First-principles data

Sr2Rh5Cu12 (space group R-3m)
functional: r2SCAN meta-GGA
⟨V_Bader⟩(Sr): 17.1 Å³
⟨V_Bader⟩(Rh): 16.3 Å³
⟨V_Bader⟩(Cu): 13.8 Å³

Na2LiInI6 (space group #146)
functional: r²SCAN+rVV10
⟨V_Bader⟩(Na): 9.7 Å³
⟨V_Bader⟩(Li): 4.3 Å³
⟨V_Bader⟩(In): 17.8 Å³
⟨V_Bader⟩(I): 51.6 Å³